First-principles data

Within DFT (PBEsol), Pt (Fm-3m) is found to have a C44 of 79.85 GPa. Experimentally, it has a C44 of 76.5 GPa (fcc).
Within MEAM (force field), NiCo3Mn (R3m) is found to have a C44 of 64.98 GPa, an isotropic Poisson ratio (VRH) of 0.321, an isotropic aggregate VP of 5.796 km/s, a S-wave velocity of the polycrystalline material of 2.974 km/s and a Debye temperature derived from elastic moduli of 442.7 K.
Within MACE-MPA-0 (machine-learned potential), Cd6As3P (R-3m) is found to have a C44 of 14.33 GPa.
chalcopyrite-type ZnGeP2 was studied in CHGNet 0.3.0 (machine-learned potential), where its C44 equals 9.08 GPa, its isotropic Poisson ratio (VRH) equals 0.426, its isotropic aggregate VP equals 4.161 km/s, its S-wave velocity of the polycrystalline material equals 1.495 km/s and its Debye temperature derived from elastic moduli equals 184.3 K. Measurements on it find a Debye temperature of 420 K (chalcopyrite).